Computed values

* SnGe5Se3Te3 (Cm), neutral native tin interstitial, 36-atom cell, from the pure elements: rSCAN (remark: doubtful: it includes the strain energy of another functional's geometry) formation energy E_f 1.89 eV
* CaPd4Ga6 (P-6m2): PET-OMat-S (machine-learned potential) arithmetic mean of the Voigt and Reuss shear moduli 16.74 GPa, Young's modulus (Voigt–Reuss–Hill average) 47.38 GPa, elastic stiffness c11 110.3 GPa, elastic stiffness c12 84.96 GPa, elastic stiffness c13 87.25 GPa, elastic stiffness c33 102.9 GPa
* W8Mo (I4/mmm): EAM (force field) softest optical mode frequency at q = 0 (negative if unstable) 115.3 cm⁻¹
* FeCo5Ga4(110) slab (P4/mmm), 8.0 Å film: HSE06 (remark: doubtful: it includes the strain energy of another functional's geometry) surface energy γ 1.19 J m⁻²